Simulation summary

compound & space group & system & functional & remark & calculated widest gap near the Fermi level [eV] & calculated gap between filled and empty levels [eV] & experimental value \\
\hline
chalcopyrite silver aluminium sulfide & I-42d, #122 & Sb_S, 1 of 16 replaced & DFT (r2SCAN) & - & 1.113 & 0.396 & undoped AgAlS2 (chalcopyrite, I-42d): band gap 3.13 eV \\
orthorhombic Y3O4Cl & Cmcm, #63 & neutral Va_O (site 1 of 3), supercell of 32 atoms & hybrid DFT (HSE06) & - & 3.680 & 1.716 & - \\
cubic FrSnBr3 & Pm-3m, #221 & - & hybrid DFT (HSE06) & - & 1.196 & 1.196 & - \\
monoclinic Na2HSI & P21/m, #11 & - & GW (G₀W₀@r2SCAN) & - & 5.810 & 5.810 & - \\
tetragonal Y2CdSe4 & I41/amd, #141 & - & hybrid DFT (HSE06) & - & 1.496 & 1.496 & - \\
half-Heusler TiRhSb & F-43m & - & RS-DDH & - & 1.159 & 1.159 & - \\
orthorhombic BSF & Amm2, #38 & Cl_S, 1 of 8 replaced & MS-B86bl & doubtful: the moment doesn't fit the electron count, so bands are partly filled on this k-mesh & 2.699 & 0.000 & - \\
W2S3Te & - & Ta substituting for W (next to 5 S and 1 Te) in a sheet, 1 in 12 & hybrid DFT (HSE06) & - & 1.674 & 0.000 & - \\
rhombohedral HgZnSeTe & R3m, #160 & neutral Zn_Hg (next to 3 Se and 1 Te), supercell of 32 atoms & hybrid DFT (HSE06) & - & 0.693 & 0.693 & - \\
rhombohedral Ge2Bi2STe4 & R3m, #160 & neutral Va_Te (next to 3 Bi), supercell of 36 atoms & rVV10 & - & 0.334 & 0.334 & - \\
tetragonal Li2TlAlSe4 & I-4, #82 & - & hybrid DFT (HSE06) & - & 2.408 & 2.408 & - \\
triclinic In5AlPSb5 & P1, #1 & neutral Al_In (site 1 of 5), supercell of 36 atoms & revM06 & - & 1.834 & 1.834 & - \\